Calculated properties

## Ru(0001)-(2×2) with 0.25 ML of O in hcp sites, surface Ru atom (bonded to 9 Ru, and to Cl of the adsorbate; 1.2 Å below the adsorbate-free surface's top heavy atom) beside reacted Cl2 (split into 2 × Cl (on Ru)), adsorption density 0.99 nm⁻²
PBEsol ΔSCF on r²SCAN+rVV10 geometries results
remark: other products may be lower
BE(Ru 3d5/2) relative to the Fermi edge with single-line experimental calibration: 279.61 eV
ΔBE(Ru 3d5/2) vs. the substrate peak: -0.39 eV

## clean RuAl(110), surface Ru atom (bonded to H, 6 Al and 4 Ru, and to C and Al of the adsorbate; 0.2 Å above the adsorbate-free surface's top heavy atom) beside intact adsorbed AlEt3, adsorption density 1.00 nm⁻²
PBEsol ΔSCF on r²SCAN+rVV10 geometries results
remark: its lab check passed, but had no case like this; its calibration, in a metal, may not carry over
BE(Ru 3d5/2) relative to the Fermi edge with single-line experimental calibration: 278.85 eV